| Compound | Space group | Functional | Formation energy per atom [eV/atom] |
|---|---|---|---|
| Ba$_2$ZnPtO$_6$ | Fm$\bar{3}$m | r²SCAN | -1.80 |
| K$_2$ZrBr$_2$Cl$_4$ | C2/m | r2SCAN+rVV10 | -2.14 |
| Y$_2$Mn$_2$Zn$_{15}$ | R$\bar{3}$m | r²SCAN | -0.26 |
| Rb$_2$CdZn$_2$S$_4$ | C2/m | r2SCAN+rVV10 | -1.11 |
| SeF | P1 | r2SCAN+rVV10 | -1.09 |
| Sr3Co2O7 | I4/mmm | r2SCAN+U | -2.11 |
| Ba$_4$IrGa | C2/c | r²SCAN | -0.24 |
| Au3Ge | I4/mmm | r²SCAN | 0.14 |
| PuB$_2$ | P6/mmm | r²SCAN | -0.48 |
| Cu$_2$TeSe$_3$ | Cc | r²SCAN | -0.08 |
| Cr$_2$(PO$_4$)$_3$ | R$\bar{3}$ | r2SCAN+U | -2.16 |
| YCoSb | Pnma | r²SCAN | -0.70 |